{"compound": "Hf2AlN MAX phase", "method": "r2SCAN meta-GGA", "remark": "without scattering by electrons; metallic, and in good metals electrons carry most of the heat; the lattice part leaves out scattering by electrons, so may be too high", "electron thermal conductivity ke at room temperature (WF law) [W m-1 K-1]": 40.00, "lattice thermal conductivity along the a axis at room temperature from the Boltzmann transport equation with r2SCAN [W m-1 K-1]": 28.05, "r2SCAN lattice thermal conductivity κL in the b direction at room temperature from the phonon Boltzmann equation [W m-1 K-1]": 28.05, "phonon thermal conductivity along the c axis at room temperature from r2SCAN Boltzmann transport calculations [W m-1 K-1]": 16.17, "Tr(κL)/3 of the isotopically pure material at room temperature (BTE, r2SCAN functional) [W m-1 K-1]": 25.06, "highest principal lattice thermal conductivity (LTC) at room temperature from an r2SCAN phonon BTE calculation [W m-1 K-1]": 28.05}
{"compound": "Sc2SiTe", "space_group": "R-3m", "method": "r2SCAN meta-GGA", "remark": "without scattering by electrons; metallic, and in good metals electrons carry most of the heat; the lattice part leaves out scattering by electrons, so may be too high", "electron thermal conductivity ke at room temperature (WF law) [W m-1 K-1]": 34.00, "lattice thermal conductivity along the a axis at room temperature from the Boltzmann transport equation with r2SCAN [W m-1 K-1]": 9.03, "r2SCAN lattice thermal conductivity κL in the b direction at room temperature from the phonon Boltzmann equation [W m-1 K-1]": 9.03, "phonon thermal conductivity along the c axis at room temperature from r2SCAN Boltzmann transport calculations [W m-1 K-1]": 8.75, "Tr(κL)/3 of the isotopically pure material at room temperature (BTE, r2SCAN functional) [W m-1 K-1]": 9.31, "highest principal lattice thermal conductivity (LTC) at room temperature from an r2SCAN phonon BTE calculation [W m-1 K-1]": 9.03}
{"compound": "Ge3Te4", "space_group": "R-3m", "method": "r²SCAN+rVV10", "remark": "without scattering by electrons; metallic, and in good metals electrons carry most of the heat; the lattice part leaves out scattering by electrons, so may be too high", "Wiedemann–Franz estimate of the electron thermal conductivity in r2SCAN at room temperature [W m-1 K-1]": 10.00, "phonon thermal conductivity along the c axis at room temperature from r2SCAN Boltzmann transport calculations [W m-1 K-1]": 0.57}
{"compound": "CuGeAsTe", "space_group": "R3m", "method": "Boltzmann equation in r²SCAN", "remark": "without scattering by electrons; metallic, and in good metals electrons carry most of the heat; the lattice part leaves out scattering by electrons, so may be too high", "Wiedemann–Franz estimate of the electron thermal conductivity in r2SCAN at room temperature [W m-1 K-1]": 15.00, "κL anisotropy (max/min) at room temperature from the r²SCAN phonon BTE": 1.05, "smallest principal value of the lattice thermal conductivity tensor at room temperature calculated with the r²SCAN functional [W m-1 K-1]": 12.3, "average lattice thermal conductivity at room temperature from the Boltzmann transport equation with r2SCAN [W m-1 K-1]": 12.74}
{"compound": "Nb3N2", "space_group": "R-3c", "method": "r2SCAN meta-GGA", "remark": "without scattering by electrons; metallic, and in good metals electrons carry most of the heat; the lattice part leaves out scattering by electrons, so may be too high", "electron thermal conductivity ke at room temperature (WF law) [W m-1 K-1]": 16.00, "lattice thermal conductivity along the a axis at room temperature from the Boltzmann transport equation with r2SCAN [W m-1 K-1]": 57.86, "r2SCAN lattice thermal conductivity κL in the b direction at room temperature from the phonon Boltzmann equation [W m-1 K-1]": 57.86, "phonon thermal conductivity along the c axis at room temperature from r2SCAN Boltzmann transport calculations [W m-1 K-1]": 57.36, "Tr(κL)/3 of the isotopically pure material at room temperature (BTE, r2SCAN functional) [W m-1 K-1]": 57.74, "highest principal lattice thermal conductivity (LTC) at room temperature from an r2SCAN phonon BTE calculation [W m-1 K-1]": 57.86}
{"compound": "Ba3Nb2O7", "space_group": "I4/mmm", "method": "Boltzmann equation in r²SCAN", "remark": "without scattering by electrons; metallic, and in good metals electrons carry most of the heat; the lattice part leaves out scattering by electrons, so may be too high", "Wiedemann–Franz estimate of the electron thermal conductivity in r2SCAN at room temperature [W m-1 K-1]": 36.00, "κL,max/κL,min (r2SCAN, 300 K)": 2.02, "smallest principal value of the lattice thermal conductivity tensor at room temperature calculated with the r²SCAN functional [W m-1 K-1]": 3.51, "average lattice thermal conductivity at room temperature from the Boltzmann transport equation with r2SCAN [W m-1 K-1]": 5.90}
{"compound": "Mg3GaN", "space_group": "Pm-3m", "method": "r2SCAN meta-GGA", "remark": "without scattering by electrons; metallic, and in good metals electrons carry most of the heat; the lattice part leaves out scattering by electrons, so may be too high", "electron thermal conductivity ke at room temperature (WF law) [W m-1 K-1]": 55.00, "lattice thermal conductivity along the a axis at room temperature from the Boltzmann transport equation with r2SCAN [W m-1 K-1]": 7.93, "r2SCAN lattice thermal conductivity κL in the b direction at room temperature from the phonon Boltzmann equation [W m-1 K-1]": 7.93, "phonon thermal conductivity along the c axis at room temperature from r2SCAN Boltzmann transport calculations [W m-1 K-1]": 7.93, "Tr(κL)/3 of the isotopically pure material at room temperature (BTE, r2SCAN functional) [W m-1 K-1]": 8.27, "highest principal lattice thermal conductivity (LTC) at room temperature from an r2SCAN phonon BTE calculation [W m-1 K-1]": 7.93}
{"compound": "Mg2InN", "space_group": "P63/mmc", "method": "r2SCAN meta-GGA", "remark": "without scattering by electrons; metallic, and in good metals electrons carry most of the heat; the lattice part leaves out scattering by electrons, so may be too high", "electron thermal conductivity ke at room temperature (WF law) [W m-1 K-1]": 18.00, "lattice thermal conductivity along the a axis at room temperature from the Boltzmann transport equation with r2SCAN [W m-1 K-1]": 9.00, "r2SCAN lattice thermal conductivity κL in the b direction at room temperature from the phonon Boltzmann equation [W m-1 K-1]": 9.00, "phonon thermal conductivity along the c axis at room temperature from r2SCAN Boltzmann transport calculations [W m-1 K-1]": 1.85, "Tr(κL)/3 of the isotopically pure material at room temperature (BTE, r2SCAN functional) [W m-1 K-1]": 6.97, "highest principal lattice thermal conductivity (LTC) at room temperature from an r2SCAN phonon BTE calculation [W m-1 K-1]": 9.00}